Calculated properties

film of MoIr on gallium nitride (10-10) by DFT-r2SCAN -> interface energy 2.40 J/m²
Fm-3m SrTe(100) on P-3m1 ThCu2P2(0001) by r²SCAN+rVV10 -> work of separation 0.71 J/m², shortest distance across 2.67 Å, interface dipole -0.76 eV
ScAl3N4(010) [wurtzite (11-20)]/zirconium silicate (110) heterostructure by r²SCAN+rVV10 with HSE06 band edges -> valence offset (film less substrate) 2.18 eV, conduction offset (film less substrate) 0.73 eV
junction between CdS1−xTex (x = 0.75) and Cd0.875Mg0.125Se0.375Te0.625, strained to CdS0.25Te0.75 (001) by HSE06 + SOC -> electron barrier from the first layer into the second 0.054 eV, hole barrier from the first layer into the second 0.118 eV, calculated first layer's gap 1.156 eV, calculated second layer's gap 1.329 eV
AlOs electrode on amorphous silica by DFT-r2SCAN (remark: a learned potential made the glass) -> effective work function 4.008 eV, work function of the parted electrode 4.170 eV, unrelaxed work of separation 0.761 J/m²
rhombohedral molybdenum disulfide (0001) with a lanthanum tristannide (110) overlayer by r²SCAN+rVV10 -> shortest distance across 3.00 Å, interface dipole -1.39 eV
ZrSe2 on Mo0.25W0.75Te2 by HSE06 with r²SCAN's spin-orbit shift (remark: unreliable, as it has next to no gap) -> calculated lower sheet's gap 1.223 eV, calculated upper sheet's gap 1.075 eV
ScTi on amorphous HfO2 by DFT-r2SCAN (remark: a learned potential made the glass) -> work function of the parted electrode 3.210 eV, unrelaxed work of separation 4.297 J/m²
InGaAs2(112) [zincblende (110)]/zinc tin phosphide (110) heterostructure, coincidence cell 3 by DFT-HSE06 (remark: not checked against measurements) -> valence offset (film less substrate) 0.44 eV, conduction offset (film less substrate) -0.69 eV
hexagonal cobalt(10-10) on top of barium selenide (100) by r²SCAN+rVV10 with HSE06 band edges (remark: this method failed a lab check: a barrier's change between two metals on one substrate) -> electron barrier 0.51 eV, hole barrier 2.16 eV
terbium(10-11) with a trimolybdenum silicide (100) overlayer by r²SCAN+rVV10 -> work of separation 3.40 J/m², shortest distance across 2.83 Å, contact potential 0.87 eV
substitutional Ga on the Si site at the ScSi(010)/Si(001) interface, 1.69·10¹⁴ at./cm² by DFT-HSE06 (remark: the reference site may not be converged; a lone dopant may differ; an idealized interface; the same calculation in r2SCAN failed its lab check) -> segregation energy (from the interior of Si) -1.33 eV, segregation energy (from the interior of ScSi) -0.81 eV, partition energy (inside ScSi less inside Si) -0.52 eV
AlTi4N3(0001) on top of barium zinc oxysulfide (010) by r²SCAN+rVV10 with HSE06 band edges (remark: this method failed a lab check: a barrier's change between two metals on one substrate) -> electron barrier 0.62 eV, hole barrier 2.76 eV
strontium yttrium oxide (001) with a diyttrium carbide (10-14) overlayer by r²SCAN+rVV10 -> shortest distance across 2.17 Å, interface dipole 1.11 eV
film of YAu on zinc telluride (001) by r²SCAN with HSE06 band edges (remark: this method failed its lab check) -> electron barrier 0.74 eV, hole barrier 1.22 eV
gallium phosphide (110)/zinc silicon arsenide (110) heterostructure by DFT-HSE06 (remark: not checked against measurements) -> valence offset (film less substrate) -0.39 eV, conduction offset (film less substrate) 0.13 eV
ferroelectric orthorhombic zirconia(110) with a zinc germanium phosphide (110) overlayer by r²SCAN+rVV10 -> work of separation 1.39 J/m², shortest distance across 1.84 Å, interface dipole 1.95 eV
film of ruthenium aluminide on gallium nitride (000-1) by DFT-r2SCAN -> interface energy 1.91 J/m²
film of cobalt on Ga2AsSb(110) by r²SCAN with HSE06 band edges (remark: this method failed a lab check: a barrier's change between two contacts on one III–V crystal; this method failed a lab check: a barrier's change between two nitrides or other such compounds on Si or Ge) -> electron barrier 0.13 eV, hole barrier 0.28 eV
junction between CdS1−xTex (x = 0.3125) and CdS0.1875Se0.5Te0.3125, strained to CdS0.625Te0.375 (001) by HSE06 + SOC -> electron barrier from the first layer into the second -0.030 eV, hole barrier from the first layer into the second -0.066 eV, calculated first layer's gap 1.297 eV, calculated second layer's gap 1.202 eV
CaZn2P2(0001) with a Hf5Si3(0001) overlayer by r²SCAN+rVV10 (remark: this method failed a lab check: work of separation) -> work of separation 2.31 J/m²
LaCuO2(01-12) with a LaPt2(100) overlayer by r²SCAN+rVV10 (remark: this method failed a lab check: work of separation) -> work of separation 1.43 J/m²
C2/c Nb2O5(100) on monolayer MoS2 by r²SCAN+rVV10 (remark: this method missed its lab check) -> electronic permittivity of the film along the normal 5.78
monoclinic hafnium oxide (11-1) with an Ag2BaGeS4(001) overlayer by r²SCAN+rVV10 -> work of separation 0.55 J/m², shortest distance across 2.34 Å, interface dipole 0.18 eV